Crystal	Symmetry	Functional	net magnetization [μ_B/atom]
KAgPuCl₆	P-31c	r²SCAN+rVV10	0.0
MgHf₂Zn₆	P6/mmm	DFT-r2SCAN	0.0
V₄Ge₂CN	P-3m1	DFT-r2SCAN	0.0
NaLi2Ni(CO3)(PO4)	P21	r²SCAN+U	0.0